Calculated properties

1. LaIrZn (space group P-6m2, #187): HSE06 calculated bandgap 0.00 eV
2. Ge2S2SeTe (space group P3m1, #156): rVV10 E_f -0.14 eV per atom
3. Al4SnSb (space group P4/mmm, #123): PBEsol cell volume per atom 22.7 Å³/atom
4. LaYO4 (space group P1, #1), +1.5% (010) biaxial strain: PBEsol minimum optical phonon frequency ω_min at the Γ point (imaginary modes negative) 116.5 cm-1, relative permittivity εr (electronic contribution, averaged over directions) 4.342, long-wavelength refractive index n∞ averaged over polarisation directions 2.084
5. MgSnP2O8 (space group C2/m, #12), -1.5% (100) biaxial strain: PBEsol static εr 7.9
6. CaHfGeO5 (space group C2/c, #15): HSE06 E_f -2.87 eV per atom
7. ZnHg3Te4 (space group Amm2, #38): PBEsol cell volume per atom 32.9 Å³/atom
8. Mo3In (space group Cmmm, #65): PBEsol minimum optical phonon frequency ω_min at the Γ point (imaginary modes negative) -50.32 cm-1
9. LaGa2Si2 (space group P-3m1, #164): PBEsol electronic DOS in a window of about ±0.2 eV centered on the Fermi energy 0.425 states/eV per atom, direction-averaged Drude plasma frequency 4.184 eV, in-plane Drude plasma frequency 4.723 eV, c-axis Drude plasma frequency 2.813 eV, direction-averaged resistivity scaling figure of merit (ρ0λ) 17.93 10⁻¹⁶ Ω m², basal-plane ρλ 14.80 10⁻¹⁶ Ω m²
10. BaNiO3 (space group P63mc), +3% uniaxial strain along [11-20], other dimensions held: HSE06 calculated lowest direct bandgap 3.258 eV
11. Sb4SSeTe4 (space group Pm): r2SCAN+D3(BJ) cell volume per atom 30.3 Å³/atom
12. Pt4SiGe3 (space group Cm, #8): AM05 electronic DOS in a window of about ±0.2 eV centered on the Fermi energy 0.362 states/eV per atom
13. BeZn5Se6 (space group P3m1, #156): r²SCAN (remark: without LO-TO splitting) top zone-centre optical mode 517 cm-1
14. Sr2Li2AsPO8 (space group Amm2): r²SCAN minimum optical phonon frequency ω_min at the Γ point (imaginary modes negative) -108.0 cm-1, relative permittivity εr (electronic contribution, averaged over directions) 2.704, long-wavelength refractive index n∞ averaged over polarisation directions 1.644
15. Al2Te2S (space group P1, #1): r²SCAN largest normal-mode wavenumber at the simulation cell's Brillouin-zone center 382.2 cm-1, energy relative to the composition-weighted average of Al2Te3 and Al2S3 in their Cc forms 47.84 meV atom⁻¹
16. In2Ga4PAs5 (space group Pmm2), -3.6% uniaxial strain along [001]: HSE06 lattice parameter along the a axis 4.136 Å, lattice parameter b 12.40 Å, unit-cell parameter c 5.592 Å, D_calc 5.290 g/cm3, mean nearest-neighbour distance 2.449 Å, minimum first-shell distance around Ga 2.369 Å